Computed values

## MgCu2SiSe4 (Pmn21), +2.4% uniaxial strain along [010]
TM results
calculated band-gap energy: 1.05 eV

## monoclinic Zn<sub>2</sub>CdGe<sub>3</sub>As<sub>6</sub> (C2)
r²SCAN results
average volume per atom: 23.5 Å³/atom

## Ag2CuSbTe4 (I-42m)
r²SCAN results
average volume per atom: 31.3 Å³/atom

## rhombohedral ordered In<sub>0.6</sub>Ga<sub>0.4</sub>As<sub>0.8</sub>Sb<sub>0.2</sub> (R3m), (0001) plane strained biaxially by +2%, remaining dimensions unchanged
MACE-MPA-0 (machine-learned potential) results
lowest ω<sub>opt</sub>(Γ) (< 0 if imaginary): 29.83 cm^-1